DFT results

Ag₂Bi₂O₃ in No. 1
functional: r2SCAN+rVV10
density: 9.16 g/cc
formation energy ΔEcp relative to the most competing phases: 77 meV per atom
atomisation energy per atom: 3.74 eV per atom

MgCN₂ in No. 62
functional: r2SCAN+rVV10
bulk modulus K: 93 GPa

SrLaTi₂O₅F in No. 26
functional: r²SCAN
rigidity modulus: 65 GPa
E-modulus: 168 GPa

ScTeI₇ in No. 148
functional: r2SCAN+rVV10
magnetic moment per atom: 0.0 μB/atom

TcSiO₄ in No. 65
functional: r²SCAN
cell volume per atom: 9 Å³ per atom

NbCoB in No. 189, compare: mixture
functional: LDA against the same mixture relaxed again
LDA energy relative to the mixture of competing phases: -66 meV per atom

Sr₂InAlO₅ in No. 2
functional: r²SCAN
calculated minimum direct energy gap: 3.23 eV

Li₁₀Ni₇Co₃O₂₀ in No. 12
functional: r2SCAN+U
density: 4.91 g/cc
formation energy ΔEcp relative to the most competing phases: 11 meV per atom

Ca₂Si₃S in No. 166
functional: r²SCAN
formation energy per atom: -1.0 eV per atom

CsBa₂Be₂(BC₄O₁₂)(CO₃)₂ in No. 122
functional: HSE
cell volume per atom: 13 Å³ per atom

Zr₃VO in No. 221
functional: r²SCAN
cell volume per atom: 18 Å³ per atom

Sr₂FeAuS₄ in No. 26
functional: r²SCAN
calculated bandgap energy: 0.1 eV

CaAgCoF₆ in No. 9
functional: r2SCAN+U
magnetic moment per atom: 0.0 μB/atom

(001)-oriented TiTaS₆ surface in No. 2
functional: r²SCAN
surface energy σ: 0.0 J m⁻²

K₅Ti₂F₁₃ in No. 8
functional: HSE
calculated bandgap energy: 4.9 eV

Ge₅Te₃ in No. 166
functional: r2SCAN+rVV10
density: 6.50 g/cc
formation energy ΔEcp relative to the most competing phases: 158 meV per atom
atomisation energy per atom: 3.37 eV per atom
density of states at the Fermi level: 0.50 per eV per atom